Simulation summary

low quartz (SiO2), carbon replacing oxygen next to gallium replacing silicon, charge -1, spin 1, about C1 symmetry, nucleus: O with 2 Si at 1.61 to 1.62 Å, 2.81 Å from the atom with the most spin by r²SCAN on HSE06 geometries => quadrupole coupling eQVzz/h of ¹⁷O -5.00 MHz, net spin on the atom (in its Voronoi cell) 0.037 electrons
baddeleyite-type HfO2, nitrogen in an interstitial position, charge +2, spin 1/2, about C1 symmetry, nucleus: O with 1 N at 1.36 Å and 3 Hf at 2.24 to 2.42 Å, 1.36 Å from the atom with the most spin by r²SCAN on HSE06 geometries => quadrupole coupling eQVzz/h of ¹⁷O -11.9 MHz, net spin on the atom (in its Voronoi cell) 0.114 electrons